DFT results

the aqueous cleavage of the Ge-Si bond of GeH(GeH3)(SiH3)-SiH3 (a cluster model of SiGe) by HF, 3 further explicit waters, etchant at 1 mol/L, direct path with no adduct
functional: ωB97M-V/SMD//B3LYP-D4
remark: this method missed its lab check; ωB97M-V's barriers for Ge and SiGe are far above those from measured etch rates
gas-phase electronic part of the Gibbs energy barrier at 25 °C: 194.7 kJ/mol
continuum solvation part of the Gibbs energy barrier at 25 °C: -49.1 kJ/mol
zero-point part of the Gibbs energy barrier at 25 °C: -10.6 kJ/mol
thermal enthalpy part of the Gibbs energy barrier at 25 °C: 5.3 kJ/mol
entropic (-TΔS) part of the Gibbs energy barrier at 25 °C: 38.5 kJ/mol